According to r²SCAN, MnP-type NiGe(100) (d_slab = 5.4 Å) has a density of states within about 0.2 eV of the Fermi level of 0.582 states/eV per atom.

At the GGA-PBE level, a (010) slab of cadmium mercury zinc selenide CdHg₂Zn₃Se₆ in Cm (d_slab = 19.0 Å) shows a theoretical smallest direct gap of 0.673 eV.

At the revPBE level, a (001) slab of iridium cobalt silicide IrCoSi₂ in P2₁ (d_slab = 9.2 Å) shows a work function of 4.51 eV.

At the PET-OMat-S (machine-learned potential) level, a (010) slab of yttrium indium nitride Y₄InN₅ in Immm (d_slab = 4.8 Å) shows a surface energy of 0.83 J/m2.

At the GGA-PBE level, Ba₆N₂SbBi in P6̄m2 shows a lattice constant a of 7.669 Å and a lattice constant c of 6.717 Å.

At the GGA-PBE level, Mn₂NH in R3̄m shows a lattice constant a of 2.776 Å and a lattice constant c of 13.69 Å.

According to r2SCAN+D3(BJ)-ATM, GeSiO₄ in C222₁ (remark: doubtful: it includes the strain energy of another functional's geometry) has an energy of formation of -2.38 eV/atom.

According to LDA, a nanosheet of MoPtS₃Se in Pm (3L) has a density of states within about 0.2 eV of the Fermi level of 0.263 states/eV per atom and a largest spin moment on one atom of 0.000 μB.

At the GGA-PBEsol level, the (100) surface of D022 VAl3 in I4/mmm (7.5 Å film) shows a net moment of 0.13 μB/atom.

According to GGA-PBEsol, a (112̄0) slab of tin silicide SnSi₅ in P3m1 (H-terminated 8.0 Å slab) (remark: doubtful: it includes the strain energy of another functional's geometry) has a surface energy relative to the bulk and H2 molecules of 0.110 J/m².

At the RPBE level, a (110) slab of copper aluminum telluride CuAlTe₂ in I4̄2d (d_slab = 10.8 Å) shows an electron affinity of 3.97 eV.

At the r2SCAN+rVV10 level, a neutral Zr vacancy defect (Vac_{Zr}) (site 1 of 4) in Zr₄S₂Se₃Te₃ in P3m1 (pure-element reservoirs, 48-atom supercell) shows a defect formation energy of 4.75 eV.

At the GGA-PBE level, InGaPAs(112̄0) in R3m (d_slab = 6.2 Å) shows an ionization energy of 5.13 eV.

At the GGA-PBE level, a Ge atom occupying an Al lattice site (Ge_{Al}) (site 1 of 2) in rhombohedral Al₄C₃ (1 in every 16 substituted) (remark: doubtful) shows a net spin moment of the cell of 0.123 μB and a largest spin moment on one atom of 0.021 μB.

According to optB88-vdW, the lanthanum lutetium nitride LaLu₃N₄ in Pm3̄m (remark: doubtful: it includes the strain energy of another functional's geometry) has an energy of mixing from LuN and LaN in the Fm-3m structure of 173.0 meV/atom.

According to r²SCAN, the (10-10) surface of NiAs-type SnCu in P63/mmc (14.1 Å film) has a density of states within about 0.2 eV of the Fermi level of 0.391 states/eV per atom.

According to rev-vdW-DF2, HfZrTiN3 in P3m1 has a density of states within about 0.4 eV of the Fermi level of 0.351 states/eV per atom.

At the GGA-PBE level, a substitutional Pd impurity (Pd_{Pt}) in Pt in Fm3̄m (1 in every 27 substituted) shows a lattice constant a of 3.965 Å, a mean distance from the doped site to its 12 nearest neighbours of 2.800 Å and a change in volume per atom of -0.094 %.

At the r2SCAN+D3(BJ) level, Al substituting for C in CaZnC2O6 in R-3 (1 in 8) shows a net spin moment of the cell of 1 μB and a largest spin moment on one atom of 0.163 μB.

At the GGA-PBEsol level, Mg2SiGeN4 in Pc shows a volume of 11.2 Å³/atom.

According to GGA-PBEsol, the sodium magnesium cadmium chloride Na₄MgCdCl₈ in P2/m has a theoretical band gap of 3.98 eV.

According to LDA, the lanthanum nickel phosphide LaNi₂P₂ in I4/mmm has a density of states within about 0.4 eV of the Fermi level of 0.406 states/eV per atom.

According to r²SCAN, NaLiTaNbO₆ in R3 has an energy of formation of -2.87 eV/atom.

According to GGA-PBE, YScGeSiO₇ in P1 has an energy of formation of -2.88 eV/atom.

At the GGA-PBE level, a nanosheet of SiGeAsP shows a mean distance to the nearest neighbour of 2.351 Å, a height between the outermost atoms of 4.957 Å, a lattice constant a of 3.667 Å, a lattice constant b of 21.39 Å, a mean distance from Ge to its 4 nearest neighbours of 2.426 Å and a mean distance from Si to its 4 nearest neighbours of 2.370 Å.

According to optB88-vdW, the indium gallium arsenide InGaAs₂ in P3m1 has a theoretical band gap of 0.00 eV. As measured, Ga0.5In0.5As (alloy, F-43m) has a band gap of 0.81 eV.

According to PBE+D3, a neutral Li vacancy defect (Vac_{Li}) (site 1 of 2) in lithium gallium aluminum oxide Li₃GaAl₂O₆ in C2/m (cell size N_atoms = 36) has a net spin moment of the cell of 0.991 μB and a largest spin moment on one atom of 0.108 μB.

According to GGA-PBEsol, Al₄SiO₈ in C2/m has a lattice constant a of 11.82 Å, a lattice constant b of 2.875 Å, a lattice constant c of 9.084 Å, a density of 3.481 g/cm³, a mean distance to the nearest neighbour of 1.777 Å and a β of the conventional cell of 125.3 °. In experiments on Al4SiO8 (mullite), the density is 3.08 g/cm³ (white fused mullite, 77.7% Al2O3).

According to PBE+D3(BJ), Sb₂Te₃ in R3̄m has a lattice constant a of 4.276 Å, a lattice constant c of 29.75 Å, a density of 6.625 g/cm³, a mean distance to the nearest neighbour of 3.035 Å and a mean spacing of the layers of 9.916 Å. As measured, it has a = 4.25, c = 30.48 Å (hexagonal) and a density of 6.5 g/cm³ (300 K).

At the r²SCAN level, the (110) surface of LiMgAs in F-43m (8.8 Å film) shows a mean distance to the nearest neighbour of 2.603 Å and a shortest distance between two atoms of 2.557 Å.

According to LDA, beta-Sn₃N₄(0001) (d_slab = 5.2 Å) has an electron affinity of 5.93 eV.

At the HSE06@PBE level, Cd₂HgS₂Se(010) in Cm (d_slab = 8.3 Å) shows an electron affinity of 4.31 eV.